Within r2SCAN with semicore states, an O atom (bonded to 1 In and 2 Zn at 1.87 to 2.11 Å) in amorphous In-Zn oxide (In:Zn = 1:1) (defect-free, quenched sample 5) (remark: such values missed their lab check; a learned potential made the glass) is found to have a quadrupole coupling C_Q of ¹⁷O of 5.14 MHz.